Q: What does r2SCAN on HSE06 geometries give for the iron-hydrogen pair (Fe_Ga–H_i) in wurtzite gallium nitride (P6_3mc, no. 186) (charge +1, spin 5/2, about C3v symmetry, nucleus: Ga with 4 N at 1.93 to 2.08 Å, 4.29 Å from the atom with the most spin)?
A: The ⁶⁹Ga quadrupole coupling constant is 30.2 MHz and the Voronoi atomic spin population ρ is 0.022 electrons.